When the aqueous cleavage of the Si-N bond of SiF3-NHSiH3 (a cluster model of silicon nitride) by F⁻ (3 further explicit waters, etchant at 1 mol/L, an alternative to the lowest path found, associative path) is calculated with LC-ωPBE-D3(BJ)/SMD//B3LYP-D4 (remark: this method missed its lab check; ωB97M-V's Si-N barriers are far below those from measured etch rates), the Gibbs energy barrier at 25 °C (largest rise from the reactants or any minimum reached first) is 55.6 kJ/mol. When the reaction Ti(CH3)(NH)Cl3* → Ti(NH)Cl3* + CH3* on N/Ti-terminated TiN(100) is calculated with optB88-vdW//rev-vdW-DF2 (remark: the same calculation in rev-vdW-DF2 missed its lab check), the activation barrier from the adsorbed reactant is 0.97 eV.